[rev-vdW-DF2 on r2SCAN+rVV10 geometries] amorphous GeSe2 network, one HF molecule (remark: not checked against measurements; a learned potential made the glass): incorporation energy at the lowest-energy site (relative to the isolated gas species, negative if bound, median of 5 supercells) = -0.42 eV
[r2SCAN on r2SCAN+rVV10 geometries] amorphous Zr2Al2O7, one Ne atom (remark: not checked against measurements; a learned potential made the glass): incorporation energy at the lowest-energy site (relative to the isolated gas species, negative if bound, median of 5 supercells) = 0.43 eV